First-principles data

When Ru_Si in 4H-SiC in #186 (on the hexagonal site of Si, net spin 1 μB at charge +1 and 0 μB at charge 0) is calculated with HISS (remark: this method missed its lab check), the ε(+/0) − Ev is 0.89 eV and the donor ionization energy (+/0) is 2.79 eV.